Computed values

We ran r²SCAN+rVV10 on triclinic C13H16N2O5 [P-1, #2] and found that its E_f is -0.27 eV per atom. When KBi(NO3)Cl3 [P21/c] is calculated with r2SCAN meta-GGA, the E_f is -1.13 eV per atom. When monoclinic LiBaPmSe3 [P21/m, #11] is calculated with r²SCAN+rVV10, the E_f is -2.09 eV per atom. We ran r2SCAN meta-GGA on NaPd3Sn2 [P6mm] and found that its E_f is -0.48 eV per atom.